Computed values

r²SCAN gives orthorhombic ordered Mg0.5Zn1.5Cu (space group No. 63) an E_f of -0.1 eV/atom.
r2SCAN+rVV10 predicts that monoclinic C6H10N2Na2O10S2Zn (space group No. 14) has an E_f of -0.9 eV/atom.
r2SCAN+rVV10 gives monoclinic AsSb3Sn (space group No. 9) an E_f of 0.0 eV/atom.
r2SCAN+U+rVV10 predicts that monoclinic Au2CoF8 (space group No. 12) has an E_f of -1.4 eV/atom.
r2SCAN+rVV10 gives rhombohedral Cl6PbTl4 (space group No. 167) an E_f of -1.3 eV/atom.
r²SCAN gives tetragonal Nb14RuV (space group No. 123) an E_f of -0.1 eV/atom.
r2SCAN+U+rVV10 predicts that monoclinic Br6KTiV (space group No. 15) has an E_f of -1.5 eV/atom.
r²SCAN predicts that monoclinic NbTa10 (space group No. 12) has an E_f of 0.0 eV/atom.
r2SCAN+rVV10 gives hexagonal AuCeSb (space group No. 194) an E_f of -1.0 eV/atom.
r²SCAN gives orthorhombic Al3MoTi2 (space group No. 65) an E_f of -0.4 eV/atom.
r2SCAN+U+rVV10 predicts that triclinic Br8Cu2Mn (space group No. 2) has an E_f of -0.5 eV/atom.
r2SCAN+U gives Ra2MnNpO6 (space group Fm-3m) an E_f of -3.0 eV/atom.